formula & space group & case & functional & remark & result \\
\hline
tetragonal W$_2$N (ditungsten nitride) & I4$_1$/amd, tetragonal & random vacancies on the W sublattice, 9% of W sites, equivalent to 6.2 per 100 total lattice sites & r²SCAN on PBEsol geometries & - & approximate W share of the projected DOS at the Fermi level 93 %; approximate N share of the projected DOS at the Fermi level 7 % \\
cubic Ta (tantalum) & Im$\bar{3}$m, cubic & randomly distributed N interstitials, concentration of 12.0 per 100 host sites & r²SCAN on PBEsol geometries & - & approximate Ta share of the projected DOS at the Fermi level 100 %; approximate N share of the projected DOS at the Fermi level 0.0 % \\
Al3Ta & I4/mmm & randomly placed Al atoms on Ta sites, D022 structure, 6.2 per 100 lattice sites, or 25% of the Ta sites & r²SCAN on PBEsol geometries & - & approximate Ta share of the projected DOS at the Fermi level 72 %; approximate Al share of the projected DOS at the Fermi level 28 % \\
tetragonal Al$_3$Ru$_2$ & I4/mmm, tetragonal & randomly distributed O interstitials, concentration of 3.0 per 100 host sites & r²SCAN on PBEsol geometries & - & approximate Al share of the projected DOS at the Fermi level 8 %; approximate Ru share of the projected DOS at the Fermi level 90 %; approximate O share of the projected DOS at the Fermi level 1 % \\
structurally amorphous W$_{80}$O$_{20}$ & - & rapidly cooled from the liquid state & r²SCAN on PBEsol geometries & a learned potential made the glass & approximate W contribution to the projected density of states at the Fermi level 96 %; approximate O contribution to the projected density of states at the Fermi level 4 % \\
orthorhombic ZrSi$_2$ (zirconium disilicide) & Cmcm, orthorhombic & random vacancies on the Si sublattice, 4% of Si sites, equivalent to 2.9 per 100 total lattice sites & r²SCAN on PBEsol geometries & - & approximate Zr share of the projected DOS at the Fermi level 72 %; approximate Si share of the projected DOS at the Fermi level 28 % \\
cubic AlMo$_3$ & Pm$\bar{3}$n, cubic & random substitution of molybdenum by aluminum, 4% of Mo sites, equivalent to 3.1 per 100 total lattice sites & r²SCAN on PBEsol geometries & - & approximate Al share of the projected DOS at the Fermi level 1 %; approximate Mo share of the projected DOS at the Fermi level 99 % \\
tetragonal Al$_3$Os$_2$ & I4/mmm, tetragonal & atomic site-swapping disorder, long-range order parameter 0.00, where 1 is ordered and 0 random, begun with parallel moments & PBEsol & the lattice partly rebuilt itself on relaxing; a cell changed shape, which a film might not allow & approximate Al share of the projected DOS at the Fermi level 6 %; approximate Os share of the projected DOS at the Fermi level 94 % \\